formula, case, method, remark, result
the aqueous cleavage of the Ge-O bond of GeCl2(OH)-OGeH3 (a cluster model of GeO2) by F⁻, "3 further explicit waters, etchant at 1 mol/L, associative path", ωB97M-V/SMD//B3LYP-D4, this method missed its lab check, "Gibbs energy of the reactant complex relative to the separated reactants (25 °C) 18.4 kJ/mol; Gibbs energy of the first transition state relative to the separated reactants (Ge-F forms, 25 °C) 25.4 kJ/mol; Gibbs energy of the first intermediate relative to the separated reactants (adduct, 25 °C) -8.3 kJ/mol; Gibbs energy of the second transition state relative to the separated reactants (Ge-O forms, 25 °C) 8.4 kJ/mol; Gibbs energy of the second intermediate relative to the separated reactants (adduct, 25 °C) 2.1 kJ/mol; Gibbs energy of the third transition state relative to the separated reactants (3 H transfers, 25 °C) 31.6 kJ/mol"
OH⁻-mediated Si–N bond scission in the SiCN model cluster Si(OH)₃-NHCH₃ in water, "plus 3 explicit H2O, etchant conc. 1 M, proceeding associatively", DLPNO-CCSD(T)/CBS//B3LYP-D4 plus ωB97M-V/SMD solvation, this method missed its lab check, "Gibbs energy of the reactant complex relative to the separated reactants (25 °C) -3.8 kJ/mol; Gibbs energy of the first transition state relative to the separated reactants (Si-O forms and H transfer, 25 °C) 45.7 kJ/mol; Gibbs energy of the first intermediate relative to the separated reactants (adduct, 25 °C) 21.4 kJ/mol; Gibbs energy of the second transition state relative to the separated reactants (H transfer, 25 °C) 28.7 kJ/mol; Gibbs energy of the second intermediate relative to the separated reactants (adduct, 25 °C) 3.5 kJ/mol; Gibbs energy of the third intermediate relative to the separated reactants (adduct, 25 °C) -14.7 kJ/mol"
the aqueous cleavage of the Ge-Cl bond of Ge(OH)3-Cl by water, "3 further explicit waters, in pure water, associative path", r²SCAN-D4/SMD//B3LYP-D4, this method missed its lab check, "Gibbs energy of the reactant complex relative to the separated reactants (25 °C) 6.2 kJ/mol; Gibbs energy of the first transition state relative to the separated reactants (Ge-O forms, 25 °C) 19.6 kJ/mol; Gibbs energy of the first intermediate relative to the separated reactants (adduct, 25 °C) -0.5 kJ/mol; Gibbs energy of the second intermediate relative to the separated reactants (adduct, 25 °C) 9.5 kJ/mol; Gibbs energy of the third transition state relative to the separated reactants (Ge-Cl breaks, 25 °C) 17.3 kJ/mol; Gibbs energy of the product complex relative to the separated reactants (25 °C) 0.9 kJ/mol"
Si–O bond-breaking reaction of the OH⁻ anion with the tin silicate cluster Si(OH)₃-OSn(OH)₃ in water, "plus 3 explicit H2O, etchant conc. 1 M, proceeding associatively", PBE0-D3(BJ)/SMD//B3LYP-D4, "this method missed its lab check; includes the metal's uptake of water; the metal may hold too few waters; forms with a further bridge, which can be much lower, were left out", "Gibbs energy of the reactant complex relative to the separated reactants (25 °C) -78.9 kJ/mol; Gibbs energy of the first transition state relative to the separated reactants (Si-O forms and 2 H transfers, 25 °C) 17.6 kJ/mol; Gibbs energy of the intermediate relative to the separated reactants (adduct, 25 °C) -24.8 kJ/mol; Gibbs energy of the second transition state relative to the separated reactants (Si-O breaks, 25 °C) -18.9 kJ/mol; Gibbs energy of the product complex relative to the separated reactants (25 °C) -74.9 kJ/mol"